Computed values

Task: estimate the DFT (r2SCAN) result for heavily doped Si (Fd-3m) with N substituting for 0.781% of the host atoms (3.9×10²⁰ cm⁻³) (periodic dopant array, charge state q = 0, cell fixed to the undoped r2SCAN lattice, local symmetry 3m) (remark: another form is close in energy, and other methods may prefer it).
Answer: average linear lattice strain if the cell were allowed to relax -0.229 % and Δa/a per unit doping concentration -5.91 Å^3

Q: What does DFT (r2SCAN) give for GaN:Sn (P63mc, [Sn] = 2.7×10²¹ cm⁻³, 6.25% of Ga sites) (periodic charge-neutral doping, pristine r2SCAN lattice constants) (remark: not checked against measurements)?
A: The average linear lattice strain if the cell were allowed to relax is 1.001 %, the strain along the c axis if the cell were allowed to relax is 1.240 %, the eigenstrain perpendicular to the c axis is 0.881 %, the Δa/a per unit doping concentration is 3.64 Å^3 and the calculated shift in band-gap energy when only the dopants' lattice strain is included is -0.213 eV.

Task: estimate the DFT (r2SCAN) result for heavily doped Si (Fd-3m) with Pb substituting for 1.56% of the host atoms (7.7×10²⁰ cm⁻³) (periodic charge-neutral doping, pristine r2SCAN lattice constants).
Answer: average linear lattice strain if the cell were allowed to relax 0.382 % and Δa/a per unit doping concentration 4.93 Å^3

Q: What does DFT (r2SCAN) give for P-substituted Si3Ge (P-4m2 host, 3.12% P occupancy of the Ge sites, 3.8×10²⁰ dopants per cm³) (ordered alloy host at its undoped r2SCAN lattice constants, with a periodic neutral impurity array) (remark: not checked against measurements; rough, as the carriers share unlike valleys)?
A: The average linear lattice strain if the cell were allowed to relax is -0.098 %, the strain along the c axis if the cell were allowed to relax is -0.014 %, the eigenstrain perpendicular to the c axis is -0.140 %, the Δa/a per unit doping concentration is -2.60 Å^3 and the calculated shift in band-gap energy when only the dopants' lattice strain is included is -0.013 eV.

Task: estimate the DFT (r2SCAN) result for Sn-doped InGaZnO4 (R3m, 25% of Zn sites substituted, 3.1×10²¹ cm⁻³) (Ga and Zn ordered into distinct layers, neutral dopants in a periodic supercell, r2SCAN lattice constants of the pristine crystal) (remark: not checked against measurements).
Answer: average linear lattice strain if the cell were allowed to relax 1.318 %, strain along the c axis if the cell were allowed to relax 2.855 %, eigenstrain perpendicular to the c axis 0.549 %, Δa/a per unit doping concentration 4.30 Å^3 and calculated shift in band-gap energy when only the dopants' lattice strain is included -0.191 eV

Q: What does DFT (r2SCAN) give for O-doped InP (F-43m, 7.3×10²⁰ cm⁻³, 3.7% of P sites substituted) (neutral dopant superlattice, r2SCAN+rVV10 cell parameters of the undoped host) (remark: not checked against measurements)?
A: The average linear lattice strain if the cell were allowed to relax is -0.424 %, the Δa/a per unit doping concentration is -5.83 Å^3 and the calculated shift in band-gap energy when only the dopants' lattice strain is included is 0.074 eV.

Task: estimate the DFT (r2SCAN) result for C2/m β-Ga2O3 with 2.5% Si substitution on the Ga sublattice (9.5×10²⁰ dopants/cm³) (periodic array of neutral dopants, site beside 4 O, at the undoped r2SCAN lattice) (remark: not checked against measurements).
Answer: average linear lattice strain if the cell were allowed to relax 0.065 %, lattice strain along a if the cell were freed 0.261 %, lattice strain along b if the cell were freed -0.040 %, lattice strain normal to a and b if the cell were freed -0.026 %, Δa/a per unit doping concentration 0.68 Å^3 and calculated shift in band-gap energy when only the dopants' lattice strain is included -0.016 eV

Task: estimate the DFT (r2SCAN) result for Sn-doped InGaZnO4 (R3m, 11.1% of Zn sites substituted, 1.4×10²¹ cm⁻³) (Ga and Zn ordered into distinct layers, neutral dopants in a periodic supercell, r2SCAN lattice constants of the pristine crystal) (remark: not checked against measurements).
Answer: average linear lattice strain if the cell were allowed to relax 0.589 %, strain along the c axis if the cell were allowed to relax 1.099 %, eigenstrain perpendicular to the c axis 0.335 %, Δa/a per unit doping concentration 4.32 Å^3 and calculated shift in band-gap energy when only the dopants' lattice strain is included -0.081 eV

Task: estimate the DFT (r2SCAN) result for Cd-doped InP (F-43m, 7.3×10²⁰ cm⁻³, 3.7% of In sites substituted) (neutral dopant superlattice, r2SCAN+rVV10 cell parameters of the undoped host) (remark: not checked against measurements).
Answer: average linear lattice strain if the cell were allowed to relax -0.035 %, Δa/a per unit doping concentration -0.48 Å^3 and calculated shift in band-gap energy when only the dopants' lattice strain is included 0.006 eV

Task: estimate the DFT (r2SCAN) result for Ge (Fd-3m) with Te on 0.781% of the Ge sites (3.4×10²⁰ cm⁻³) (periodic array of neutral dopants, at the undoped r2SCAN lattice).
Answer: average linear lattice strain if the cell were allowed to relax 0.285 % and Δa/a per unit doping concentration 8.35 Å^3

Task: estimate the DFT (r2SCAN) result for Ge-doped InGaZnO4 (R3m, 11.1% of Ga sites substituted, 1.4×10²¹ cm⁻³) (Ga and Zn ordered into distinct layers, neutral dopants in a periodic supercell, r2SCAN lattice constants of the pristine crystal) (remark: not checked against measurements).
Answer: average linear lattice strain if the cell were allowed to relax 0.167 %, strain along the c axis if the cell were allowed to relax -0.019 %, eigenstrain perpendicular to the c axis 0.260 %, Δa/a per unit doping concentration 1.22 Å^3 and calculated shift in band-gap energy when only the dopants' lattice strain is included -0.015 eV

Task: estimate the DFT (r2SCAN) result for rhombohedral (R3m) InGaZnO4 in which 6.25% of the Zn is replaced by Ge ([Ge] = 7.7×10²⁰ cm⁻³) (Ga and Zn ordered into distinct layers, neutral dopants in a periodic supercell, r2SCAN lattice constants of the pristine crystal) (remark: not checked against measurements).
Answer: average linear lattice strain if the cell were allowed to relax 0.217 %, strain along the c axis if the cell were allowed to relax 0.349 %, eigenstrain perpendicular to the c axis 0.151 %, Δa/a per unit doping concentration 2.83 Å^3 and calculated shift in band-gap energy when only the dopants' lattice strain is included -0.028 eV